| Crystal | Symmetry | Case | Functional | Remark | Result |
|---|---|---|---|---|---|
| aqueous oxidation of the SiHF-Si back bond at an edge site of an H-capped Si10 cluster modelling silicon (100), by peracetic acid with HF | - | multi-step oxidation pathway, 3 extra explicit waters, 1 mol L⁻¹ pre-associated etchant | r2SCAN-D4/SMD//B3LYP-D4 | this method missed its lab check | relative Gibbs energy of the pre-reactive complex (25 °C, separated reactants as zero) 20.9 kJ/mol; relative Gibbs energy of the intermediate adduct (25 °C, separated reactants taken as zero) 40.9 kJ/mol; ΔG‡ of TS2 for Si–O formation with Si–Si cleavage, O–O cleavage and H transfer at 25 °C, measured from the separated reactants 34.8 kJ/mol; ΔG of the product complex vs. separated reactants (25 °C) -470.8 kJ/mol |
| HfO2 | Pca21 | F on O's site next to a vacancy of O, charge 0, spin 1/2, on the O site with 3 Hf at a mean 2.10 Å and the O site with 4 Hf at a mean 2.18 Å, about C1 symmetry, nucleus: Hf with 6 O at 2.06 to 2.22 Å, 3.25 Å from the atom with the most spin | DD-PBE0 on HSE06 geometries | the electron may be partly the host's own | spin-up minus spin-down electron count in the atom's Voronoi cell 0.116 electrons |